First-principles data

- Ta2Si (Pnma): r²SCAN B0 221 GPa
- InTi4Te8 (R-3m): r2SCAN+rVV10 B0 25 GPa
- copper selenite (C2/m, monoclinic): r2SCAN+rVV10 B0 36 GPa
- CrFeV (P4/nmm, tetragonal): r²SCAN B0 132 GPa
- Ag8GaAl4 (Amm2): r²SCAN B0 103 GPa
- Sc5Si2Te2 (Cmce, orthorhombic): r²SCAN B0 76 GPa
- tin monoxide (P2_12_12_1, orthorhombic): r²SCAN B0 25 GPa; vs experiment: SnO (P4/nmm): bulk modulus = 35 GPa
- L10 GaTi: r²SCAN B0 128 GPa